Zr₆NbRh₂ (space group C2/m, monoclinic) by DFT (r2SCAN) → elastic constant (C44) 40.3 GPa, elastic constant (C55) 49.5 GPa, elastic constant (C66) 34.3 GPa, elastic constant (C15) -0.4 GPa, elastic constant (C25) -0.9 GPa, elastic constant (C35) -8.6 GPa
YNi₂In₃ (space group Cmcm, orthorhombic) by DFT (r2SCAN) → resistivity times mean free path along worst axis 18.9 ×10⁻¹⁶ Ω m²
La₂PdAg (space group P2₁/m, monoclinic) by DFT (r2SCAN) → resistivity times mean free path along worst axis 21.1 ×10⁻¹⁶ Ω m²
Y2Pt3Cu (space group P63/mmc) by DFT (r2SCAN) → bulk modulus 156 GPa
Ba₃TeO₄Cl₂ (space group Amm2, orthorhombic) by DFT (r2SCAN) → electrons per atom (filled shells, Ba 5p) 5.9, band centre from the valence band top (filled shells, Ba 5p) -10.96 eV, electrons per atom (filled shells, Te 5s) 1.3, band centre from the valence band top (filled shells, Te 5s) -8.06 eV, electrons per atom (filled shells, Te 5p) 2.0, band centre from the valence band top (filled shells, Te 5p) -3.71 eV
TeSe2 (space group C2) by r2SCAN+rVV10 → electron density of states mass 0.25 m_e, effective density of conduction states at 300 K 3.2e+18 per cm³, distance to the next conduction band 1.56 eV, hole mass 0.31 m_e, hole density of states mass 1.9 m_e, effective density of valence states at 300 K 6.4e+19 per cm³
Cs₃CaPb₂Cl₉ (space group P-3m1, trigonal) by r2SCAN+rVV10 → electrons per atom (filled shells, Cs 5p) 6.0, band centre from the valence band top (filled shells, Cs 5p) -7.36 eV, electrons per atom (filled shells, Pb 6s) 2.0, band centre from the valence band top (filled shells, Pb 6s) -6.02 eV, electrons per atom (filled shells, Pb 6p) 1.3, electrons per atom (filled shells, Cl 3p) 5.7
m = 4 monophosphate tungsten bronze W₂O₄(PO₄) by r2SCAN+U → unscreened plasma energy of free electrons 2.48 eV, least unscreened plasma energy over polarisations 0.19 eV, lowest plasmon 1.50 eV, width of clear window above plasmon 0.60 eV, sunlight absorbed by an opaque piece 70 %, daylight through a 10 nm film 74 %
Ca2YTaO6 (space group I4/m) by DFT (r2SCAN) → cohesive energy with spin-orbit coupling 6.67 eV/atom
Zr₆Nb₂O₁₇ (space group C2, monoclinic) by DFT (r2SCAN) → electrons per atom (filled shells, Zr 4d) 1.7, band centre from the valence band top (filled shells, Zr 4d) -3.53 eV, electrons per atom (filled shells, Nb 4d) 2.4, band centre from the valence band top (filled shells, Nb 4d) -4.16 eV, electrons per atom (filled shells, O 2p) 4.9, band centre from the valence band top (filled shells, O 2p) -2.59 eV
Sr₃Ga₄Ge₂ (space group C2/m, monoclinic) by DFT (r2SCAN) → interband ε2 (3 eV) 14, interband ε2 (5 eV) 6.5
La₂Sn (space group Pnma, orthorhombic) by DFT (r2SCAN) → volume 32.6 Å³/atom
HfCrZn₄ (space group F-43m, cubic) by DFT (r2SCAN) → volume 14.9 Å³/atom
RbNiAsCl₆ (space group P312, trigonal) by r2SCAN+U+rVV10 → electron effective mass 23.00 m_e
Na₃Ca₂NpS₆ (space group C2/m, monoclinic) by hybrid DFT (HSE06) → calculated least direct gap 1.99 eV
Y₄In₃Ga (space group P4/mmm, tetragonal) by DFT (r2SCAN) → plasma frequency 3.56 eV, rms Fermi velocity 5.37 ×10⁵ m/s, resistivity times mean free path 24.1 ×10⁻¹⁶ Ω m², lowest plasma frequency 2.98 eV, highest plasma frequency 3.82 eV, resistivity times mean free path along best axis 21.4 ×10⁻¹⁶ Ω m²
Sr₄CaCr₂O₆S₂ (space group P-4m2, tetragonal) by DFT (r2SCAN) → mean spins with what they induce (Cr) 3 μB
NaCrGe₂Cl₈ (space group P-1, triclinic) by r2SCAN+U+rVV10 → energy above hull 52 meV/atom, density 2.87 g/cm³
Bi₂Cu₂ZrO₄Se₂ (space group I4/mmm, tetragonal) by DFT (r2SCAN) → hole mass (in the ab plane) 0.87 m_e, hole mass (along c) 0.98 m_e
SrMnCl₆ (space group C2/c, monoclinic) by r2SCAN+U+rVV10 → electrons per atom (filled shells, Mn 3d) 5.0, band centre from the valence band top (filled shells, Mn 3d) -3.91 eV, electrons per atom (filled shells, Cl 3p) 5.5, band centre from the valence band top (filled shells, Cl 3p) -1.79 eV
Ti5Fe4Ag (space group P4/mmm) by DFT (r2SCAN) → largest spin moment within a sphere 1.58 μB
Rb₆GaAs₃ (space group P2₁/m, monoclinic) by r2SCAN+rVV10 → volume 33.7 Å³/atom
La₃NiZn (space group C2/m, monoclinic) by DFT (r2SCAN) → resistivity times mean free path along worst axis 34.4 ×10⁻¹⁶ Ω m²
TmRuGe (space group Pnma, orthorhombic) by DFT (r2SCAN) → bulk modulus 140 GPa